Simulation summary

Mo2N [I41/amd], Be migration by the interstitial mechanism by r2SCAN -> Bader charge of Be (in the lowest state) 0.95 e, magnetic moment of Be (in the lowest state) 0 μB, relaxation volume (in the lowest state) 8.2 Å³, shortest Be-Mo distance (in the lowest state) 2.18 Å
wurtzite GaN [P63mc, No. 186], As_N–Be_i complex, charge +2, atom: Be with 3 N at 1.71 Å and 6 Ga at 2.27 to 2.59 Å, part of the defect by r2SCAN -> Bader charge of Be (ground state) 1.68 e
MoP [P-6m2, No. 187], point defect Be_P by r2SCAN -> Bader charge of Be 1.16 e, magnetic moment of Be 0 μB, relaxation volume -3.3 Å³, shortest Be-Mo distance 2.46 Å, shortest Be-P distance 3.15 Å
MoSi2 [I4/mmm, No. 139], point defect Be_Mo by r2SCAN -> Bader charge of Be 1.47 e, magnetic moment of Be 0 μB, relaxation volume -1.0 Å³, shortest Be-Si distance 2.58 Å, shortest Be-Mo distance 3.12 Å